Task: estimate the MACE-MPA-0 (machine-learned potential) result for Ga₃PBiSb (space group Cm, #8).
Answer: lowest zone-center optical phonon frequency (negative if imaginary) 51.09 cm⁻¹

Task: estimate the GGA-PBEsol result for NbW3 (space group Pm-3m) (remark: doubtful: the cell is unstable against strain in DFT).
Answer: c11 -44.72 GPa, c12 420.9 GPa and c44 -197.1 GPa

Q: What does MACE-MPA-0 (machine-learned potential) give for TiTaGe₂ (space group Pmm2, #25) (remark: without LO-TO splitting)?
A: The highest Γ-point phonon frequency is 231 cm⁻¹.

Task: estimate the GGA-PBE result for Ga2AlN3 (space group Cm) (+3% uniaxial strain along [100]).
Answer: average electron effective mass 0.19 m_e